Compound; Symmetry; Case; Method; Grain-interior phonon thermal conductivity parallel to a at 100 nm grain size [W m-1 K-1]; Grain-interior phonon thermal conductivity parallel to b at 100 nm grain size [W m-1 K-1]; c-axis lattice thermal conductivity of a single 100 nm grain [W m-1 K-1]
Sr₄SnTe₅; I4; calculated at 300 K; r2SCAN+rVV10; 2.1; 2.1; 2.7